With DFT (r2SCAN), we obtain for CuMgAs (No. 62) a computed energy gap of 0.0 eV.